Formula & Symmetry & Method & Result \\
\hline
Sr$_2$ScP$_2$ & Ibam, #72 & r²SCAN+rVV10 & mean Bader charge (Sr) 1.38 e; mean Bader charge (Sc) 1.41 e; mean Bader charge (P) -2.08 e \\
CoNb$_3$S$_6$ & P6$_3$22, #182 & DFT (r2SCAN) & mean Bader charge (Co) 0.89 e; mean Bader charge (Nb) 1.61 e; mean Bader charge (S) -0.95 e \\
BaNi$_5$Si$_3$ & Cmcm, #63 & DFT (r2SCAN) & mean Bader charge (Ba) 1.21 e; mean Bader charge (Ni) -0.35 e; mean Bader charge (Si) 0.18 e \\
C$_3$H$_9$Li$_2$NO$_7$S & P-1, #2 & r²SCAN+rVV10 & mean Bader charge (Li) 0.90 e; mean Bader charge (C) 0.67 e; mean Bader charge (O) -1.40 e; mean Bader charge (N) -1.14 e; mean Bader charge (H) 0.34 e; mean Bader charge (S) 4.08 e \\